First-principles data

r²SCAN run on LaPt₃Sn [P2], Bi-on-Sn substitution (BiSn), sublattice concentration 1/6 finished: density of states within about 0.4 eV of the Fermi level = 0.406 states/eV per atom
PBEsol run on Sc₂VInN [P4/mmm], neutral vacancy on the N sublattice (v_N), 30-atom supercell finished: density of states within about 0.4 eV of the Fermi level = 0.675 states/eV per atom, spin polarisation near the Fermi level = -17.10 %, net spin moment of the cell = 8.061 μB, largest spin moment on one atom = 1.306 μB
mBEEF run on Ca₂Au₃Bi [P6/mmm] (remark: doubtful) finished: density of states within about 0.4 eV of the Fermi level = 0.346 states/eV per atom
HSE06 run on Ti₃MoSi₄ [Pmmm], Re-on-Mo substitution (ReMo), sublattice concentration 1/4 finished: density of states within about 0.4 eV of the Fermi level = 0.402 states/eV per atom
BEEF-vdW run on TaMo₃Ru₁₀Co₂ [I4/mmm] finished: density of states within about 0.4 eV of the Fermi level = 1.023 states/eV per atom
PBEsol run on Sc₂FeAu [P4/mmm], neutral Sc antisite on the Fe site (ScFe), 32-atom supercell finished: density of states within about 0.4 eV of the Fermi level = 0.654 states/eV per atom
HSE12 run on BaSrPtZn [R3m] finished: density of states within about 0.4 eV of the Fermi level = 0.541 states/eV per atom
PBEsol run on Mg₅PdIn [P4/mmm], Hg-on-In substitution (HgIn), sublattice concentration 1/4 finished: density of states within about 0.4 eV of the Fermi level = 0.365 states/eV per atom